amorphous indium-gallium oxide (2:1 In:Ga), In atom (bonded to 5 O; to 6 O without the defect; 3.88 Å from the defect) at an O vacancy holding one H (charge +1; as H on metal; the missing O was bonded to 2 In and 2 Ga; nearest metals Ga at 2.0 Å, In at 2.0 Å, In at 2.2 Å, Ga at 2.5 Å and Ga at 3.7 Å) by LAK on r²SCAN geometries (remark: such values missed their lab check, which had only other elements; a learned potential made the glass) -> ¹¹⁵In nuclear quadrupole coupling constant (C_Q) 338 MHz
amorphous indium-zinc oxide (2:1 In:Zn), In atom (bonded to 6 O at 2.11 to 2.51 Å), pristine structure from quench run 7 by r2SCAN (remark: such values missed their lab check, which had only other elements; a learned potential made the glass; the sign means little, as η is near 1) -> ¹¹⁵In nuclear quadrupole coupling constant (C_Q) 150 MHz, quadrupole asymmetry parameter η 0.91